Formula & Case & Functional & Remark & Transition level above valence band of Si (0/-1) [eV] \\
\hline
interstitial hydrogen near the HfO$_2$/Si(001) heterointerface & 0.8 Å into the amorphous HfO2 from interface 2, the lower (001) face of Si against HfO2, bonded to 1 O at charge +1, bonded to 2 Hf at charge -1 & DFT (r2SCAN) & one site in one model; one charge is only metastable; its rebonding leaves an atom further out short of a bond; its depth differs with its charge; the same calculation in HSE06 missed its lab check & -0.47 \\